First-principles data

Within r²SCAN, LiTiAl6 (Fm-3m) is found to have a volume of 15.6 Å3/atom. MgAlAsSe (Pmn21) was studied in HSE, where its ΔEf equals -0.98 eV per atom. Within r²SCAN, β-hafnium molybdate(11-1) surface (C2/c) is found to have a surface energy of 0.62 J/m^2. ordered Na1.5Li1.5As (Cmce) was studied in HSE, where its calculated minimum direct band gap equals 1.36 eV. A (101) slab of HfZnGa2 intermetallic (I4/mmm) was studied in GGA-PBEsol, where its surface energy equals 1.55 J/m^2. Mg2Ti3O8 (P-1) was studied in PBE0 (remark: without LO-TO splitting), where its highest optical phonon frequency at Γ equals 724 cm^-1. ordered Zr0.25Ti0.75C (R-3m) was studied in r²SCAN, where its bulk modulus K equals 250 GPa. Within r²SCAN, a (10-10) slab of Ru2B (ruthenium boride) (P63/mmc) is found to have an electron work function of 4.81 eV.